First-principles data

Formula	System	Functional	Mean Ga bond length inside a domain [Å]	Mean bond distance around Ga atoms at the domain wall [Å]	Mean bond length l$_{av}$ of Ga at the top of the barrier to domain-wall motion [Å]
the 180° domain wall on (31-40) in wurtzite GaN	an IDB* with a kink every 3½ cells, whose step moves those kinks, at +1% biaxial strain across the polar axis	r2SCAN+rVV10	1.954	1.949	1.946